Computed values

According to r²SCAN on HSE06 geometries, Li on Ga's site next to interstitial Li in wurtzite GaN (P63mc) (charge +1, spin 1, about Cs symmetry, nucleus: Ga with 4 N at 1.91 to 2.00 Å and 1 Li at 2.48 Å, 2.0 Å from the atom with the most spin) (remark: the isotropic part lacks core polarization; in a test radical the isotropic part was over 25% off the all-electron value) has an isotropic ⁶⁹Ga hyperfine coupling a of -46.2 MHz and an axial ⁶⁹Ga hyperfine coupling b (A∥ = a + 2b) of 1.04 MHz.
According to PBEsol on HSE06 geometries, Vac_Ga–Se_As in ZB GaAs (charge 0, spin 1, about Cs symmetry, nucleus: Ga with 4 As at 2.46 to 2.48 Å, 4.52 Å from the atom with the most spin, mean of 2 alike) (remark: the ground state is unsure; the isotropic part lacks core polarization) has an isotropic ⁶⁹Ga hyperfine coupling a of 17.4 MHz and an axial ⁶⁹Ga hyperfine coupling b (A∥ = a + 2b) of 3.50 MHz.
At the HSE level, the point defect Cd_Ga in beta-Ga2O3 (C2/m, monoclinic) (charge 0, spin 1/2, on the Ga site with 6 O at a mean 2.00 Å, about C1 symmetry, nucleus: Ga with 4 O at 1.82 to 1.88 Å, 1.88 Å from the atom with the most spin) (remark: the isotropic part lacks core polarization) shows an isotropic ⁶⁹Ga hyperfine coupling a of -60.3 MHz and an axial ⁶⁹Ga hyperfine coupling b (A∥ = a + 2b) of 1.51 MHz.
According to HSE, Vac_Al–Ga_Al in wurtzite AlN (P6_3mc, hexagonal) (charge -1, spin 1, about C1 symmetry, nucleus: Ga with 4 N at 1.91 to 1.95 Å, part of the defect, 3.78 Å from the atom with the most spin) (remark: the isotropic part lacks core polarization) has an isotropic ⁶⁹Ga hyperfine coupling a of -45.3 MHz and an axial ⁶⁹Ga hyperfine coupling b (A∥ = a + 2b) of 1.69 MHz.